Simulation summary

We ran r2SCAN+D4 on iodine monobromide in Cmcm and found that its interchain E_b is 71 meV/Å.
We ran r2SCAN+D3 on Sb2OF4 in Cm and found that its interchain E_b is 278 meV/Å and its chain binding energy excluding the van der Waals correction is 193 meV/Å.
We ran r2SCAN+rVV10 on YBr3 in P63/mmc and found that its interchain E_b is 84 meV/Å and its chain binding energy excluding the van der Waals correction is 16 meV/Å.
We ran r2SCAN+rVV10 on MoO2Cl2·H2O in Pmn21 and found that its interchain E_b is 204 meV/Å and its chain binding energy excluding the van der Waals correction is 114 meV/Å.
When Hg2SO4 in P2/c is calculated with r2SCAN+rVV10, the interchain E_b is 253 meV/Å and the chain binding energy excluding the van der Waals correction is 175 meV/Å.
When thallium(I) oxide in P42/mnm is calculated with rev-vdW-DF2, the interchain E_b is 66 meV/Å.
When demicheleite-(Br) (bismuth sulfobromide) in Pnma is calculated with r2SCAN+rVV10, the interchain E_b is 327 meV/Å and the chain binding energy excluding the van der Waals correction is 169 meV/Å.
When AsSI in P21/c is calculated with r2SCAN+D4, the interchain E_b is 187 meV/Å.